Computed values

compound & symmetry & system & theory & remark & initial-state C 1s BE shift vs. pristine bulk (one atom, 1.9 Å from defect center) [eV] & initial-state C 1s BE shift vs. pristine bulk (one atom, 2.0 Å from defect center) [eV] & initial-state C 1s BE shift vs. the perfect crystal (avg. of 2 atoms, 2.2 Å from defect center) [eV] & initial-state Si 2p BE shift vs. pristine bulk (one atom, 2.3 Å from defect center) [eV] & initial-state Si 2p BE shift vs. the perfect crystal (avg. of 2 atoms, 2.9 Å from defect center) [eV] & initial-state Si 2p ΔBE referenced to the defect-free host (1 atom, distance to defect center 3.1 Å, algebraic minimum over 2 nonequivalent sites at that distance) [eV] \\
\hline
4H-SiC & #186 & P$_{Si}$-N$_{i}$, 4H polytype, charge 0, on the Si site with 4 C at 1.89 to 1.90 Å & DFT (r2SCAN) & such values missed their lab check & 0.09 & 0.20 & 0.71 & 0.22 & -0.25 & -0.15 \\